Simulation summary

Q: What does B3LYP-D4/C-PCM give for the first intermediate in the aqueous cleavage of the Ge-H bond of GeH(GeH3)F-H (a cluster model of germanium) by OH⁻ (3 further explicit waters, etchant at 1 mol/L, associative path; at this point: adduct)?
A: The Ge-H bond distance (bond to the leaving group) is 1.541 angstrom, the d(Ge–O) of the new bond is 1.968 angstrom and the angle between the newly formed bond and the leaving-group bond is 97 deg.

Task: estimate the ωB97X-D3(BJ) result for gaseous GeH3 (name: germyl radical).
Answer: center–ligand internuclear distance R(Ge–H) 1.537 angstrom and angle between two Ge–H bonds 111 deg